Simulation summary

TiCu₃ (Fm-3m, #225) was studied in DFT-PBEsol, where its c44 equals 102.6 GPa and its νH equals 0.372.

Within rigid-ion Morse (force field), NiGeO₃ (R3c, #161) (remark: not the ground state) is found to have a c44 of 115.8 GPa, a νH of 0.276, a longitudinal acoustic velocity (polycrystalline average) of 8.013 km s⁻¹, a polycrystalline shear wave velocity of 4.457 km s⁻¹ and a θD from the mean sound velocity of 698.1 K.